Simulation summary

beta-magnesium silver antimonide (P4/nmm, No. 129)
functional: HSE06+SOC
thermopower of the undoped material at 300 K assuming DOS-proportional scattering: 3 uV/K
thermopower of the undoped material at 600 K assuming DOS-proportional scattering: 3 uV/K
thermopower of the undoped material at 900 K assuming DOS-proportional scattering: -3 uV/K

1T-HfTe2 (P-3m1)
functional: HSE06+SOC
thermopower of the undoped material at 300 K assuming DOS-proportional scattering: 26 uV/K
thermopower of the undoped material at 600 K assuming DOS-proportional scattering: 51 uV/K
thermopower of the undoped material at 900 K assuming DOS-proportional scattering: 50 uV/K

Cu₆TaVS₈ (P-4m2, No. 115)
functional: r2SCAN+SOC
remark: The undoped crystal's own electrons and holes change the coefficient by 10 μV/K or more up to 10¹⁸ per cm³ at 900 K, and the second set's often at heavier doping and lower temperature too. Those values hang on the gap, and on giving electrons and holes the same relaxation time. r2SCAN usually makes a gap too narrow. HSE06 gives these bands a gap of 2.14 eV
thermopower of the undoped material at 600 K assuming DOS-proportional scattering: 720 uV/K
thermopower of the undoped material at 900 K assuming DOS-proportional scattering: 559 uV/K

Pt₅PbSi (P4/mmm, No. 123)
functional: HSE06+SOC
thermopower of the undoped material at 300 K assuming DOS-proportional scattering: 11 uV/K
thermopower of the undoped material at 600 K assuming DOS-proportional scattering: 9 uV/K
thermopower of the undoped material at 900 K assuming DOS-proportional scattering: 3 uV/K

BeZnSn2As4 (I-42m)
functional: r2SCAN+SOC
remark: The undoped crystal's own electrons and holes change the coefficient by 10 μV/K or more up to 10¹⁸ per cm³ at 600 K and up to 10¹⁹ at 900 K, and the second set's often at heavier doping and lower temperature too. Those values, of which some even have their sign reversed, hang on the gap, and on giving electrons and holes the same relaxation time. r2SCAN usually makes a gap too narrow. HSE06 gives these bands a gap of 0.73 eV
thermopower of the undoped material at 300 K assuming DOS-proportional scattering: -158 uV/K
thermopower of the undoped material at 600 K assuming DOS-proportional scattering: -269 uV/K
thermopower of the undoped material at 900 K assuming DOS-proportional scattering: -230 uV/K

LaInTe2 (Amm2)
functional: HSE06+SOC
thermopower of the undoped material at 300 K assuming DOS-proportional scattering: -237 uV/K
thermopower of the undoped material at 600 K assuming DOS-proportional scattering: -85 uV/K
thermopower of the undoped material at 900 K assuming DOS-proportional scattering: -14 uV/K

CsCl-type ZrRu
functional: r2SCAN+SOC
remark: The undoped crystal's own electrons and holes change the coefficient by 10 μV/K or more up to 10²¹ per cm³ at 300 K, up to 10²¹ at 600 K and up to 10²¹ at 900 K, and the second set's often at heavier doping and lower temperature too. Those values hang on the overlap, and on giving electrons and holes the same relaxation time. HSE06 gives these bands no gap
thermopower of the undoped material at 300 K assuming DOS-proportional scattering: 4 uV/K
thermopower of the undoped material at 600 K assuming DOS-proportional scattering: 10 uV/K
thermopower of the undoped material at 900 K assuming DOS-proportional scattering: 17 uV/K

CdZnTeSe (I2₁2₁2₁, No. 24)
functional: HSE06+SOC
thermopower of the undoped material at 900 K assuming DOS-proportional scattering: -798 uV/K

hexagonal palladium silicide
functional: r2SCAN+SOC
remark: The undoped crystal's own electrons and holes change the coefficient by 10 μV/K or more up to 10²¹ per cm³ at 300 K, up to 10²¹ at 600 K and up to 10²¹ at 900 K, and the second set's often at heavier doping and lower temperature too. Those values hang on the overlap, and on giving electrons and holes the same relaxation time. HSE06 gives these bands no gap
thermopower of the undoped material at 300 K assuming DOS-proportional scattering: -1 uV/K
thermopower of the undoped material at 600 K assuming DOS-proportional scattering: -2 uV/K
thermopower of the undoped material at 900 K assuming DOS-proportional scattering: -6 uV/K

TbIrSi₃ (I4mm, No. 107)
functional: r2SCAN+SOC
remark: The undoped crystal's own electrons and holes change the coefficient by 10 μV/K or more up to 10²¹ per cm³ at 300 K, up to 10²¹ at 600 K and up to 10²¹ at 900 K, and the second set's often at heavier doping and lower temperature too. Those values hang on the overlap, and on giving electrons and holes the same relaxation time. In the DFT code and without spin-orbit coupling, HSE06 gives these bands no gap
thermopower of the undoped material at 300 K assuming DOS-proportional scattering: 6 uV/K
thermopower of the undoped material at 600 K assuming DOS-proportional scattering: 11 uV/K
thermopower of the undoped material at 900 K assuming DOS-proportional scattering: 15 uV/K

BeSiAsP (Cc, No. 9)
functional: HSE06+SOC
thermopower of the undoped material at 900 K assuming DOS-proportional scattering: -120 uV/K

Bi₂PdO₄ (P4/ncc, No. 130)
functional: r2SCAN+SOC
remark: The undoped crystal's own electrons and holes change the coefficient by 10 μV/K or more up to 10¹⁹ per cm³ at 300 K, up to 10²⁰ at 600 K and up to 10²⁰ at 900 K, and the second set's often at heavier doping and lower temperature too. Those values hang on the gap, and on giving electrons and holes the same relaxation time. r2SCAN usually makes a gap too narrow. HSE06 gives these bands a gap of 1.43 eV
thermopower of the undoped material at 300 K assuming DOS-proportional scattering: -334 uV/K
thermopower of the undoped material at 600 K assuming DOS-proportional scattering: -139 uV/K
thermopower of the undoped material at 900 K assuming DOS-proportional scattering: -63 uV/K